Crystal; System; Method; Remark; Result
reaction RuCp2* → Ru(cyclo[CCHCHCHCH])(Cp)* + H* on Al-terminated RuAl(100) precovered with 22.3 Ru per nm²; 1.61 nm² surface supercell; rev-vdW-DF2; "this method missed its lab check on clean surfaces' barriers; an adsorbate's ring lies on the surface, and has nearly left its metal; it may split as it lands; the program warned about an electronic state; the search may have missed a lower arrangement of the layer"; E_a from the adsorbed reactant 1.03 eV
S-doped Si (Fd-3m, 3.9×10²⁰ cm⁻³, 0.781 at.% substitutional S); non-SOC calculation, ordered array of neutral impurities, host at its undoped r2SCAN lattice constants; HSE06 on r2SCAN geometries; not checked against measurements; calculated band gap of the pristine host 1.143 eV